{"formula": "hexagonal Sc6FeSe2", "sg": "#189", "xc": "SevenNet-0 (machine-learned potential)", "formation energy per atom [eV/atom]": -0.8}
{"formula": "monoclinic Cu2VTe3Se", "sg": "#8", "xc": "OFR2", "remark": "doubtful: it includes the strain energy of another functional's geometry", "formation energy per atom [eV/atom]": -0.2}
{"formula": "orthorhombic Ca2Ga6SiGe", "sg": "#38", "xc": "DFT-PBEsol", "formation energy per atom [eV/atom]": -0.3}
{"formula": "orthorhombic C2H6IAs", "sg": "#61", "xc": "PET-OMAD-S+D3(BJ) (machine-learned potential)", "formation energy per atom [eV/atom]": -0.2}
{"formula": "3R beta-CuCNS", "sg": "R3m", "xc": "DFT-PBEsol", "formation energy per atom [eV/atom]": 0.1}
{"formula": "rhombohedral TiTaCo3Cu", "sg": "#160", "xc": "PET-OMat-S (machine-learned potential)", "formation energy per atom [eV/atom]": -0.2}
{"formula": "CdPbPSb", "sg": "I212121", "xc": "hybrid DFT (HSE06)", "remark": "doubtful: it includes the strain energy of another functional's geometry", "formation energy per atom [eV/atom]": 0.1}
{"formula": "CoIr2Ni3GeSi5", "sg": "Pmm2", "xc": "DFT (r2SCAN)", "formation energy per atom [eV/atom]": -0.4}
{"formula": "orthorhombic Y3Sc2InN6", "sg": "#25", "xc": "DFT-PBEsol", "formation energy per atom [eV/atom]": -1.6}
{"formula": "tetragonal Ti8Ru3Ag", "sg": "#123", "xc": "DFT-PBEsol", "formation energy per atom [eV/atom]": -0.4}
{"formula": "monoclinic CoPd2PtGe8", "sg": "#5", "xc": "MS-B86bl", "remark": "doubtful: it includes the strain energy of another functional's geometry", "formation energy per atom [eV/atom]": -0.3}
{"formula": "tetragonal Ni8Al", "sg": "#139", "xc": "DFT (LDA)", "remark": "doubtful: it includes the strain energy of another functional's geometry", "formation energy per atom [eV/atom]": -0.2}
{"formula": "orthorhombic La4PdAg3", "sg": "#25", "xc": "BLYP", "remark": "doubtful: it includes the strain energy of another functional's geometry", "formation energy per atom [eV/atom]": -0.5}
{"formula": "cubic W4PtGaS8", "sg": "#216", "xc": "hybrid DFT (HSE06)", "formation energy per atom [eV/atom]": -0.5}
{"formula": "trigonal MnFe2Co4Ni2", "sg": "#156", "xc": "PET-OMat-S (machine-learned potential)", "formation energy per atom [eV/atom]": 0.0}
{"formula": "trigonal NaLi2YP2", "sg": "#164", "xc": "DFT (r2SCAN)", "formation energy per atom [eV/atom]": -1.1}